As2Ca4CsRb3Sb2 in I4mm, no. 107 / DFT-LDA / electron effective mass 0.24 electron masses
BiCd2O6Sb in R-3, no. 148 / r2SCAN meta-GGA / electron effective mass 0.76 electron masses
RbSe3SiTl in P1, no. 1 / DFT-LDA / electron effective mass 0.61 electron masses
ScTaO4 (scandium tantalate) in I4_1/a, no. 88 / DFT (PBEsol) / electron effective mass 1.62 electron masses
Na3SH in Pm-3m / r2SCAN meta-GGA / electron effective mass 0.39 electron masses
Hf2O8PbZr in I-4, no. 82 / r2SCAN meta-GGA / electron effective mass 0.74 electron masses
ZnGeN2 (zinc germanium nitride) in R-3m, no. 166 / mBJ / electron effective mass 0.37 electron masses
Cs2Mg2PBi in P4mm / r2SCAN+D4 / electron effective mass 0.38 electron masses